Al3NPAs (space group P3m1); r2SCAN; unit-cell parameter a 3.662 Å; cell length c 9.076 Å; D_calc 3.165 g/cm³; average nearest-neighbor distance 2.147 Å; minimum distance from P to its nearest neighbors 2.295 Å; longest P–X distance (X = first-shell neighbor) 2.344 Å